HSE06 hybrid DFT run on TiAs2O7 (space group P2_1/c) finished: calculated band gap Eg = 4.77 eV
HSE06 hybrid DFT run on MgB2C2 (space group Cmce) finished: calculated band gap Eg = 1.88 eV
r2SCAN meta-GGA run on Co3NiIr2 (space group P-62m) finished: calculated band gap Eg = 0.00 eV
HSE06 hybrid DFT run on SrNdAlGeO6 (space group R3) (remark: 4f levels left out) finished: calculated band gap Eg = 5.54 eV
HSE06+D3 run on GeSi11C12 (space group R3m) finished: calculated band gap Eg = 3.23 eV
G0W0 with spin-orbit coupling run on LiScHf4Zr15O39 (space group P1) finished: calculated band gap Eg = 2.63 eV
HSE06 hybrid DFT run on As2SeS2 (space group P2_1/c) finished: calculated band gap Eg = 1.79 eV; vs measured: As2SeS2 (amorphous): optical gap = 2.1 eV
HSE06 with spin-orbit coupling run on KNa2Sb (space group Fm-3m) finished: calculated band gap Eg = 1.30 eV; vs measured: band gap = 1.0 eV (cubic, AlCu2Mn type, p-type)
HSE06 hybrid DFT run on Bi3Mn2SbS8 (space group Cm) finished: calculated band gap Eg = 1.65 eV
QSGW run on TeSe2 (space group C2) finished: calculated band gap Eg = 1.36 eV
r2SCAN+rVV10 run on Cs2GeF6 (space group Fm-3m) finished: calculated band gap Eg = 7.38 eV
r2SCAN meta-GGA run on AgAu2V3O12 (space group C2/c) finished: calculated band gap Eg = 1.18 eV
HSE06 hybrid DFT run on ordered Zr0.5Ti0.5SnO3 (space group R3) finished: calculated band gap Eg = 2.79 eV
HSE06 hybrid DFT run on K3WAsSe3 (space group Pnma) finished: calculated band gap Eg = 1.93 eV
HSE06 hybrid DFT run on Al35P36H3 (space group P3m1) finished: calculated band gap Eg = 2.67 eV
DD-r2SCANH with spin-orbit coupling run on Y3InSe6 (space group Cmc21) finished: calculated band gap Eg = 2.57 eV
HSE06 hybrid DFT run on Ca12Be17O29 (space group F-43m) finished: calculated band gap Eg = 3.39 eV
HSE06 hybrid DFT run on Na2NbSbO6 (space group P2_1/c) finished: calculated band gap Eg = 4.34 eV
HSE06 hybrid DFT run on Ca2SnTe3 (space group I4/mmm) finished: calculated band gap Eg = 1.01 eV
HSE06 hybrid DFT run on Cs3AuI2 (space group Amm2) finished: calculated band gap Eg = 2.89 eV
HSE06 hybrid DFT run on MgCd2Te3 (space group Cc) finished: calculated band gap Eg = 2.15 eV
HSE06 hybrid DFT run on Li4ZnGe2Te3S4 (space group C2) finished: calculated band gap Eg = 2.70 eV
r2SCAN+rVV10 run on PbTiO4 (space group Cmmm) finished: calculated band gap Eg = 1.29 eV
HSE06 hybrid DFT run on RbKPdTeO5 (space group P-1) finished: calculated band gap Eg = 3.63 eV